monoclinic RuThBa₂O₆ in #12 by hybrid DFT (HSE06) => calculated min. direct gap 1.83 eV
trigonal ScCsGe₂Br₈ in #147 by hybrid DFT (HSE06) => calculated min. direct gap 3.59 eV, bandgap calculated with spin–orbit coupling (SOC) 3.42 eV